DFT results

Co1 Cr4 Ni1 S8 in I-4m2, No. 119, neutral nickel-on-sulfur antisite (next to 1 Co and 3 Cr), 28-site supercell; DFT-PBEsol (remark: doubtful); average outward displacement of the defect's nearest neighbors 0.126 Å; max. displacement of host atoms 0.403 Å
LaCu4Al8 in Immm, neutral Cu vacancy, 26-atom cell, from the pure elements; DFT (LDA) (remark: doubtful: it includes the strain energy of another functional's geometry); formation enthalpy 1.1 eV
Hg2 Se5 Zn3 in Cm, No. 8; BEEF-vdW; calculated energy of the lowest unoccupied state relative to the highest occupied state 0.000 eV
zinc monoselenide in R3m, No. 160, (11-20) face, 6.0-Å-thick slab; DFT-PBEsol; E_vac − E_CBM 3.6 eV; vs expt.: ZnSe (F-43m): electron affinity 4.09 eV (300 K)